DFT results

With DFT (r2SCAN), we obtain for FePd2 in P-3m1 a real dielectric function ε_1(633 nm) of -6.2 and an ε″(633 nm) of 21.

Calculations on Tm2Ni12P7 in P-6 with DFT (r2SCAN) yield a real dielectric function ε_1(633 nm) of -0.17 and an ε″(633 nm) of 14.